## hydroxylated monoclinic ZrO2(-111), with 4.5 bridging OH per nm², intact adsorbed SiHCl3, coverage 0.75 per nm²
r2SCAN on r2SCAN+rVV10 geometries results
remark: at best metastable, as a reacted form is lower; a bond of the surface opens
shift of the vacuum level by the adsorbate (relative to the adsorbate-free surface): 1.00 eV

## Si(111), with one H on each top Si atom, reacted SiH2 (turned into SiH3 (with H from the slab, on Si)), coverage 0.87 per nm²
r2SCAN on r2SCAN+rVV10 geometries results
remark: other products may be lower
shift of the vacuum level by the adsorbate (relative to the adsorbate-free surface): 0.00 eV

## pristine anatase TiO₂(101), intact adsorbed HfCl4, surface coverage 0.86 nm⁻²
r2SCAN on r2SCAN+rVV10 geometries results
shift of the vacuum level by the adsorbate (relative to the adsorbate-free surface): 0.91 eV

## non-crystalline SiO₂ carrying 4.1 OH per nm² of surface, adsorbed product of the step O-H* + O-WCl5* → (O)2WCl4* + HCl (earlier: WCl6 binds at O-H and loses Cl as HCl), surface coverage 0.69 nm⁻²
r2SCAN on r2SCAN+rVV10 geometries results
remark: one small patch, and a learned potential made the glass; the surface is metastable, as it has a lower form; the product may have lower forms
shift of the vacuum level by the adsorbate (relative to the adsorbate-free surface): 0.33 eV

## non-crystalline Al₂O₃ carrying 7.2 OH per nm² of surface, intact adsorbed MoCl5, surface coverage 0.90 nm⁻²
r2SCAN on r2SCAN+rVV10 geometries results
remark: one small patch, and a learned potential made the glass; the surface is metastable, as it has a lower form
shift of the vacuum level by the adsorbate (relative to the adsorbate-free surface): 0.73 eV

## pristine p(2×2)-reconstructed Ge(100) with buckled dimers, reacted CH2 (inserted into a surface Ge-Ge bond), surface coverage 0.78 nm⁻²
r2SCAN on r2SCAN+rVV10 geometries results
remark: other products may be lower
shift of the vacuum level by the adsorbate (relative to the adsorbate-free surface): -0.18 eV

## clean β-Si₃N₄(0001) surface, intact adsorbed hexafluoroacetylacetone (enol), surface coverage 0.67 nm⁻²
r2SCAN on r2SCAN+rVV10 geometries results
remark: the surface is metastable, as it has a lower form; at best metastable, as a reacted form is lower
shift of the vacuum level by the adsorbate (relative to the adsorbate-free surface): -0.01 eV

## clean monoclinic HfO₂(1̄11) slab, reacted tBuOH (split into C4H9O (on Hf) and H (on O)), surface coverage 0.76 nm⁻²
r2SCAN on r2SCAN+rVV10 geometries results
remark: other products may be lower
shift of the vacuum level by the adsorbate (relative to the adsorbate-free surface): -0.46 eV

## fluorinated bixbyite-type In₂O₃(111) with 3.4 F atoms/nm² in bridge sites, reacted hexafluoroacetylacetone (enol) (split into C5HF6O2 (on In) and H (on O)), surface coverage 0.56 nm⁻²
r2SCAN on r2SCAN+rVV10 geometries results
remark: other products may be lower
shift of the vacuum level by the adsorbate (relative to the adsorbate-free surface): -0.16 eV

## fluorinated wurtzite ZnO(0001), with 5.6 bridging F per nm², reacted SiMe3Cl (split into C3H9FSi (with F from the slab, with no bond to the surface) and Cl (on Zn)), surface coverage 0.92 nm⁻²
r2SCAN on r2SCAN+rVV10 geometries results
remark: the slab has an unscreened polarization field; other products may be lower
shift of the vacuum level by the adsorbate (relative to the adsorbate-free surface): -0.76 eV